Simulation summary

Within DFT-LDA, monoclinic ZrO2 (P21/c) (+1.5% shear strain between [010] and [100]) (remark: doubtful) is found to have a hole mass (harmonic mean over directions) of 2.685 m_e.
Within HSE06 hybrid DFT, KRb5Ag2Br4 (C2/m) is found to have a formation energy of -1.2 eV per atom.